m-HfO2(001), clean surface, etch step Cl2(g) → Cl (on 1 Hf and 1 O) + Cl (on 2 Hf) (Cl2 breaking its Cl-Cl bond), 1.06 nm² cell | r²SCAN+rVV10 (remark: the surface is metastable, as it has a lower form) | zero-point correction to the adsorption energy before reaction: 0.03 eV | reaction ZPE change, ΔZPE_rxn (product minus separated reactants): 0.03 eV
(2×1)-reconstructed Ge(001) with all other surface sites left bare, loss peak (mostly the Ge-H stretch of GeH bonded to three Ge) in the infrared difference spectrum (after less before, reacting groups only, field normal to the surface, 20 cm-1 line width) of the step I* + H* → HI(g) (at facing atoms of two dimer rows (Ge-I and Ge-H)), 2.6 nm² cell | r²SCAN+rVV10 (remark: the product may have lower forms) | band position (harmonic approximation): 2084 1/cm
gaseous RuI(CO), name: carbonyliodoruthenium | ωB97M-V without VV10//ωB97X-D3(BJ) (remark: a ground state's spin is unsure) | μ_tot: 3.60 D
reaction Ru(chd)* → Ru* + chd* on Ru(10-15), chd: 1,3-cyclohexadiene | RPBE//rev-vdW-DF2 | activation energy from the adsorbed reactant: 0.56 eV
V in Im-3m | GGA-PBEsol | lattice parameter along the a axis: 2.9587 Å; vs lab value: a = 3.027 Å (bcc, 293 K)
amorphous SiO2 with 4.1 OH per 100 Å² of surface, RuO4 adsorbed on a full inhibitor layer of CF3COOH (bound by CF3COOH + OH* → C2O2F3* + H2O; 3.4 per nm²), less one molecule per cell,, 1.45 nm² cell, gas at 10 Pa | transition-state theory on HSE06-D3(BJ)//r²SCAN+rVV10 (remark: not checked against measurements; one patch of a glass that a learned potential made; the slab has a lower form; with estimated vibrations) | log10 θ_mol,eq (fractional, non-reactive) at 250 °C: -7.4
BPSG with an atomic ratio B:P:Si = 3:2:14 (modeled as Si28B6P4O75), reaction P=O + H2O → P(OH)-OH of one molecule with one P=O bond, at one 1.46 Å bond picked for a low product, with the attacked P bonded to 4 O, and the double bond's O to 1 P | rev-vdW-DF2 on r²SCAN+rVV10 geometries (remark: barely checked against measurements; the glass is a bond-switching model; other bonds change too; probably about 0.2 eV too low, to judge by coupled cluster on molecules; includes the molecule's move from another atom, where it may react more easily) | E_act with respect to the molecule's most favorable state next to the bond: 2.41 eV
reaction Ti(HN(CH3)2)(NH2)(Cp)* → Ti(NH2)(Cp)* + HN(CH3)2* on N/Ti-terminated TiN(100) | RPBE//rev-vdW-DF2 | activation energy from the adsorbed reactant: 0.04 eV
gas-phase dissociative ionization e⁻ + Ga(dmae) → Ga⁺ + dmae + 2 e⁻, dmae: 2-dimethylaminoethoxo | CCSD(T)//ωB97X-D3(BJ) (remark: not checked against measurements) | thermochemical threshold E_th(0 K): 10.53 eV
cleavage of Ti(C2H4)I3* into TiI3* and C2H4* on γ-TiAl(110) terminated by Al | RPBE//rev-vdW-DF2 (remark: this method puts whole depositions too far uphill) | energy change of the surface reaction, each species adsorbed on its own: 0.44 eV
BH3 adsorbed on Ni(111) | optB88-vdW//rev-vdW-DF2 (remark: the same calculation in rev-vdW-DF2 missed its lab check) | ΔE_ads (negative for stable adsorption): -2.11 eV
Al(C2H5)Cl2 adsorbed on the Al/Rh-terminated RhAl(110) surface | r²SCAN+rVV10//rev-vdW-DF2 (remark: the same calculation in rev-vdW-DF2 missed its lab check on binding energies) | harmonic-oscillator adsorption free energy at 10 Pa, 200 °C: -0.88 eV | harmonic-oscillator adsorption free energy at 10 Pa, 300 °C: -0.62 eV | harmonic-oscillator adsorption free energy at 10 Pa, 400 °C: -0.36 eV
amorphous gallium-zinc oxide (2:1 Ga:Zn), Ga atom (bonded to 4 O; 3.87 Å from the defect) at interstitial H (charge -1; as a hydroxyl; nearest metals Ga at 2.5 Å, Ga at 2.5 Å, Zn at 2.9 Å, Ga at 3.0 Å and Ga at 3.2 Å) | r²SCAN (remark: such values missed their lab check; a learned potential made the glass; metals trap two of the electrons, and in HSE06 such forms are almost never as stable as charge +1; includes a lasting rearrangement of the glass) | NQCC C_Q for Ga-71: 16.2 MHz | η (EFG): 0.39
wurtzite AlN alloyed with Ga at 83.3% of the cation sites, stress-free, one quasi-random Ga40Al8N48 cell, lowest unconstrained path found for polarization reversal in 48 formula units | GGA-PBEsol (remark: not checked against measurements) | switching barrier E_b: 110.3 meV per formula unit
clean Ta(110), S atom (in C2H5S; bonded to C, and to 4 Ta of the surface) of reacted EtSH (split into C2H5S (on Ta) and H (on Ta)), coverage 0.81 per nm² | RPBE ΔSCF on r²SCAN+rVV10 geometries (remark: not checked against measurements; other products may be lower) | core-level S 2p3/2 binding-energy shift (relative to S bonded to H and C in gaseous EtSH, after adding the adsorbate-free surface's work function): -1.40 eV
wurtzite GaN in P63mc, Ga on N's site, net spin 1 μB at charge -1 and 0 μB at charge -2 | HSE | (1−/2−) charge transition level above the VBM: 3.16 eV | (1−/2−) charge transition level below the CBM: 0.06 eV
β-Si3N4(0001) terminated with 6.0 NH2/nm² and 6.0 NH/nm², etch step (*N)2(*NH)Si(NH2) + SF4(g) → (*N)2(*NH)SiF + SF3(NH2)(g) (SF4 replacing NH2), 1.50 nm² cell | HSE06-D3(BJ)//r²SCAN+rVV10 (remark: r2SCAN+rVV10 missed its lab check on barriers) | intrinsic activation energy (relative to the adsorbed reactant): 1.42 eV | relative energy of the transition state, with the separated reactants as zero: 0.88 eV | reverse reaction barrier with the products still adsorbed: 3.07 eV
TiSi in Pnma, randomly placed interstitial O atoms, 3.1 per 100 lattice sites | GGA-PBEsol | smallest nearest-neighbour separation between oxygen atoms: 2.48 Å | minimum O–Si nearest-neighbor distance: 1.68 Å | minimum O–Ti nearest-neighbor distance: 1.96 Å | smallest nearest-neighbour separation between silicon atoms: 2.31 Å | minimum Si–Ti nearest-neighbor distance: 2.45 Å | smallest nearest-neighbour separation between titanium atoms: 3.02 Å
monoclinic (P21/c) ZrO2 where La and Ce occupy 12.5% and 6.25% of the cation sites and compensating vacancies occupy 3.12% of the O sites, stress-free, one quasi-random Zr26La4Ce2O62 cell | r²SCAN+rVV10 | average dynamical charge of La, Born (transverse): 4.31 e | average dynamical charge of Zr, Born (transverse): 5.26 e | average dynamical charge of Ce, Born (transverse): 5.39 e | average dynamical charge of O, Born (transverse): -2.66 e
isolated Na⁰–Ba⁰ atom pair, lowest electronic state found, head-on collision, by centre-of-mass energy | scalar-relativistic MP2 (remark: not checked against measurements) | distance of closest approach r_0 at E = 1 eV: 2.814 Å | distance of closest approach r_0 at E = 10 eV: 1.766 Å | distance of closest approach r_0 at E = 30 eV: 1.397 Å | distance of closest approach r_0 at E = 100 eV: 1.026 Å | distance of closest approach r_0 at E = 300 eV: 0.771 Å | distance of closest approach r_0 at E = 1000 eV: 0.527 Å
zinc-blende GeSi in F-43m, Y_Si defect, an ordered alloy, net spin 0 μB at charge +1 and 1 μB at charge 0 | r²SCAN | ΔQ (+1/0): 9.53 amu^½ Å | ΔR_max between charge states +1 and 0: 0.70 Å
elementary step MoO(NH2)Cl3* → MoO(NH)Cl3* + H* on β-Mo2N(001) (Mo/N termination) | rev-vdW-DF2 | d(N–H) at the transition state for the bond being cleaved: 1.39 Å | TS imaginary mode frequency with a frozen slab (absolute value): 1306 1/cm | transition-state net Bader charge of the adsorbate: -1.61 e | ZPE(TS) − ZPE(reactant state): -0.21 eV
zinc-blende GaAs in F-43m, S on As's site, charge +1, no free-carrier scattering, 1e20 defects/cm³ | r²SCAN + T-matrix and Boltzmann transport (remark: this method missed its lab check on dopants that give free carriers; the defect's scattering is probably a little low) | κ_lat at 300 K with the defect modeled as a pure force-constant perturbation: 38.2 W m-1 K-1
the reaction Rh(acac)(cod)* → Rh(cyclo[CH2CH2CHCHCH2CHCHCH])(acac)* + H* on Rh(111) precovered with 10.2 H per nm², 1.57 nm² cell, acac: acetylacetonate, cod: 1,5-cyclooctadiene | optB88-vdW//rev-vdW-DF2 (remark: the same calculation in rev-vdW-DF2 missed its lab check on clean surfaces' barriers; it binds differently on the clean surface) | change in transition-state energy from the clean surface, with both energies relative to the gas: 0.48 eV
the reactant complex of the gas-phase oxidative addition CuCl + CH3OH → CuH(CH3O)Cl, singlet | ωB97M-V//ωB97X-D3(BJ) (remark: not checked against measurements) | H − H(separated reactants) at 298 K: -114.2 kJ/mol
Al(CH3)I2 adsorbed on Cu(111) | detailed balance with unit sticking on rev-vdW-DF2 (remark: this method missed its lab check on binding energies) | log10 of the desorption rate constant in s⁻¹ at 200 °C: -6.0 | log10 of the desorption rate constant in s⁻¹ at 300 °C: -2.1 | log10 of the desorption rate constant in s⁻¹ at 400 °C: 0.7
clean NiSi(010) surface (indexed in Pnma with b as the shortest axis), surface Si atom (bonded to 4 Ni and Si, and to N of the adsorbate; level with the adsorbate-free surface's top heavy atom) beside intact adsorbed trisilylamine, coverage 0.89 per nm² | r²SCAN ΔSCF on r²SCAN+rVV10 geometries (remark: its lab check passed, but had no case like this; the thin slab distorts; the surface is metastable, as it has a lower form; partly dissociated, with a bond stretched by over 18%; at best metastable, as a reacted form is lower) | BE(Si 2p3/2) relative to the Fermi edge with single-line experimental calibration: 100.17 eV | ΔE_B(Si 2p3/2) relative to the substrate line: 0.61 eV | ΔBE_initial(Si 2p3/2) vs. substrate peak: 0.54 eV | final-state component of the Si 2p3/2 CLS (referenced to the substrate line): 0.07 eV
atomic I adsorbed on Al/Sc-terminated Al3Sc(111) | r²SCAN+rVV10//rev-vdW-DF2 (remark: the same calculation in rev-vdW-DF2 missed its lab check on binding energies) | harmonic-oscillator adsorption free energy at 10 Pa, 200 °C: -2.12 eV | harmonic-oscillator adsorption free energy at 10 Pa, 300 °C: -1.92 eV | harmonic-oscillator adsorption free energy at 10 Pa, 400 °C: -1.72 eV
the reaction Al(C2H5)(EtCp)* → Al(EtCp)* + C2H5* on Al-terminated RuAl(100) | harmonic transition-state theory on optB88-vdW//rev-vdW-DF2 (remark: the same calculation in rev-vdW-DF2 missed its lab check on barriers) | log10 of the forward rate coefficient in s⁻¹ at 200 °C: 7.4 | log10 of the forward rate coefficient in s⁻¹ at 300 °C: 8.6 | log10 of the forward rate coefficient in s⁻¹ at 400 °C: 9.5 | log10 of the backward rate constant in site⁻¹ s⁻¹ at 300 °C and unit coverages: 10.8
a-InGaZnO4 (cooling rate 270 K/ps), O atom (bonded to 2 In and 2 Zn; 2.95 Å from the defect) at an O vacancy (charge 0; the missing O was bonded to 2 In and 1 Ga; nearest metals Ga at 1.1 Å, In at 2.0 Å, In at 3.0 Å, Zn at 3.2 Å and In at 3.6 Å) | HSE06 on r²SCAN geometries (remark: such values missed their lab check; a learned potential made the glass; includes a lasting rearrangement of the glass) | ¹⁷O QCC (C_Q): 2.25 MHz
the reaction Mo(cyclo[CCHCHCHCHCH])* → Mo* + cyclo[CCHCHCHCHCH]* on Mo(321) | r²SCAN+rVV10//rev-vdW-DF2 (remark: this method puts whole depositions too far uphill) | energy change of the surface reaction, each species adsorbed on its own: 0.39 eV
reaction between NH3 and Al(OH)2(OAl(OH)2(H2O))(H2O) in water yielding Al(OH)2(NH2)(H2O) and Al(OH)3(H2O), undissociated molecules at 1 mol/L in pure water, no explicit solvent | r²SCAN-D4/SMD//B3LYP-D4 (remark: checked against only a few measurements) | Gibbs free energy of reaction at 25 °C: 16.5 kJ/mol